r2SCAN+D4 run on C10H10F6IN2P in C2/m, -1.5% biaxial strain in the (100) plane, other dimensions held finished: calculated smallest valence-to-conduction band gap at the same k-point = 3.813 eV
r2SCANh+SOC run on ordered In0.2Al0.8P0.4As0.6 in I-4m2, No. 119 finished: calculated smallest valence-to-conduction band gap at the same k-point = 2.041 eV